[r2SCAN+U] vanadium oxide (V₃O₄) [I4₁md]: crystallographic density D_x = 4.77 g cm⁻³, signed distance to the hull of all other phases (positive above) = -10 meV atom⁻¹
[r²SCAN] LiLa(CN₂)₂ [I4/mcm]: low-frequency dielectric constant = 13.9
[r²SCAN] CsNa₃SiO₄ [P1̄]: E_form = -2.21 eV per atom
[r2SCAN+U] nickel vanadium oxide (NiVO₃) [Cmcm]: maximum magnetic moment on an individual atom = 1.64 Bohr magnetons, magnetization = 0.00 T, min(E_non-FM) − E_FM = -5 meV per magnetic atom